When a two-dimensional crystal of ZrSn2S2Se4 [Cm] (2 layers) is calculated with DFT (LDA) (remark: doubtful), the electron affinity is 5.96 eV.
We ran hybrid DFT (HSE06) on a (100)-oriented surface of Cs2CdGeTe4 [I-42m] (18.0 Å film) and found that its electron affinity is 3.83 eV.